DFT results

Compound, Symmetry, Functional, Bulk modulus [GPa]
ScTe2, P-3m1, r2SCAN+D4, 26
Si3B3O9N, R32, DFT (r2SCAN), 41
intermetallic TiMoRe2, R3m, DFT (r2SCAN), 291
InAl3As4, I-42m, r2SCAN+rVV10, 73
intermetallic LiPd2Cu2, I4/mmm, DFT (r2SCAN), 120
Zr2Rh2GeTe, P-4m2, DFT (PBEsol), 152
La2O2Te, P-3m1, DFT (r2SCAN), 85
NaSrLaZn3O6, P212121, DFT (r2SCAN), 93
CdGeSe3, C2221, r2SCAN+rVV10, 29
intermetallic ErScZr2Ru4, P4/mmm, DFT (r2SCAN), 166
PtB (platinum boride), P63/mmc, DFT (r2SCAN), 275
Mn2HF3, P-3m1, r2SCAN+U, 68
MgHf3S6 (magnesium hafnium sulfide), R-3, r2SCAN+rVV10, 65
CsYP2Se6, P312, r2SCAN+rVV10, 18
Cu3SiS4, I-42m, DFT (r2SCAN), 90
KNdTi2O6 (potassium neodymium titanium oxide), Fm-3m, r2SCAN+rVV10, 204
Sc5HfTi2N8, P2/m, DFT (r2SCAN), 239
HfTi3W2Al2, Pn-3m, DFT (PBEsol), 164
B6C, C2/m, DFT (r2SCAN), 221
Ag3Cd3Ga11Te20 (silver cadmium gallium telluride), R3, r2SCAN+rVV10, 27
Sr6Mn5O16 (strontium manganese oxide), Cmce, r2SCAN+U, 103
HfGeSe3, R3m, r2SCAN+rVV10, 28
DyInI3Br, P21/c, r2SCAN+rVV10, 13
Hf2Ti2N3 (hafnium titanium nitride), C2/m, DFT (r2SCAN), 232
Sc4SbSeBr4, P2/m, DFT (r2SCAN), 21
Ta2V4O9, P-3c1, r2SCAN+U, 175
In2VTe4 (indium vanadium telluride), P-3m1, r2SCAN+rVV10, 29
Lu3NbOs4, Im-3m, r2SCAN+rVV10, 198
LaBiTe, P4/nmm, r2SCAN+rVV10, 57
Sc5GeTe4, I4/m, DFT (r2SCAN), 65
chalcopyrite ZnSiN2, -, DFT (r2SCAN), 217
Li3O2 (lithium oxide), P63/mmc, DFT (r2SCAN), 80